Computed values

Within r2SCAN+rVV10, C12H8Br2S (Pc) is found to have a distance between the nearest carbon and hydrogen atoms of 1.08 Å, a shortest C–C bond length of 1.35 Å, a distance between the nearest carbon and sulfur atoms of 1.72 Å and a distance between the nearest carbon and bromine atoms of 1.87 Å.